DFT results

- ScHf4In5 (P4/mmm), neutral Hf-on-Sc antisite, 40-atom cell, from the pure elements: r2SCAN+SOC (remark: doubtful: it includes the strain energy of another functional's geometry) formation energy 0.71 eV
- tetragonal BaCaIr2N2 (P-4m2), point defect V_Ir^0, 24-atom supercell, elemental reference states: hybrid DFT (HSE06) (remark: doubtful: it includes the strain energy of another functional's geometry) formation energy 1.22 eV
- monoclinic Hf5Ga2C3 (C2/m), point defect V_Ga^0, 30-atom supercell, elemental reference states: DFT (PBEsol) formation energy 2.94 eV
- monoclinic In6GaP4As3 (Cm), point defect V_As^0 (site 1 of 3), 28-atom supercell, elemental reference states: r2SCAN+D3(BJ)-ATM (remark: doubtful: it includes the strain energy of another functional's geometry) formation energy 3.11 eV
- Mo4SSe2Te5 (Cm), neutral Mo vacancy (site 3 of 4), 24-atom cell, from the pure elements: hybrid DFT (HSE06) (remark: doubtful: it includes the strain energy of another functional's geometry) formation energy 3.97 eV
- orthorhombic RuIrO4 (Cmmm), point defect V_Ir^0, 24-atom supercell, elemental reference states: OFR2 (remark: doubtful: it includes the strain energy of another functional's geometry) formation energy 3.05 eV
- monoclinic Pb3S2Se (Cm), point defect S_Pb^0 (site 6 of 6), 36-atom supercell, elemental reference states: DFT (PBEsol) formation energy 1.89 eV
- monoclinic Sc4Al3N7 (Cm), point defect V_N^0 (site 5 of 7), 42-atom supercell, elemental reference states: DFT (PBEsol) formation energy 3.71 eV
- cubic Y6In2CO (Fm-3m), point defect V_Y^0, 30-atom supercell, elemental reference states: DFT (PBEsol) formation energy 2.53 eV
- triclinic La6As3TeSe2 (P-1), point defect V_As^0 (site 2 of 2), 36-atom supercell, elemental reference states: hybrid DFT (HSE06) (remark: doubtful: it includes the strain energy of another functional's geometry) formation energy 4.36 eV
- hexagonal Y6GaBi2 (P-62m), point defect V_Y^0 (11-fold site), 27-atom supercell, elemental reference states: hybrid DFT (HSE06) (remark: doubtful: it includes the strain energy of another functional's geometry) formation energy 1.77 eV
- monoclinic InGa4As4Sb (Cm), point defect In_As^0 (site 2 of 4), 30-atom supercell, elemental reference states: DFT-LDA formation energy 2.09 eV